{"compound": "amorphous InGaZnO4 with a low mass density of 5.24 g cm⁻³", "system": "O atom (neighbours Ga at 1.82 Å (which has 3 O), Zn at 2.05 Å (4 O), Zn at 2.15 Å (4 O), In at 2.53 Å (5 O); 2.06 Å from the defect) at an O vacancy (charge +1; the missing O was bonded to 2 Ga and 1 Zn; nearest metals Ga at 1.6 Å, Ga at 1.8 Å, Zn at 2.0 Å, Zn at 3.1 Å and Ga at 3.7 Å)", "method": "r2SCAN", "remark": "not checked against measurements; a learned potential made the glass; this form is never the stable one in HSE06", "¹⁷O isotropic hfcc [MHz]": -37.3, "¹⁷O hyperfine coupling Axx (smallest-magnitude principal value) [MHz]": -21.2, "intermediate-magnitude ¹⁷O A-tensor principal component [MHz]": -21.3, "principal value of A(¹⁷O) with the largest magnitude [MHz]": -69.5}